Computed values

ωB97X-D3(BJ) predicts that an intermediate of the gas-phase oxidative addition RhCp + Si2H6 → Rh(SiH3)2Cp (total spin 1, having the pre-existing bonds as well as the new ones) has a Si–Si distance (breaking bond) of 2.30 Å, a Mayer index for the Si–Si bond that undergoes scission of 0.92, a Rh–Si distance (bond formed in the reaction) of 2.50 Å and a Mayer bond index of the Rh-Si bond that the reaction creates of 0.47.